According to GW (G0W0 from PBE), ScInGaAlO6 (R3) (+3% biaxial strain in the (0001) plane) has a calculated smallest direct gap of 4.257 eV. According to MACE-MPA-0 (machine-learned potential), monoclinic Nb2O4Se (No. 12) (6 GPa) has a volume of 20.7 Å³/atom.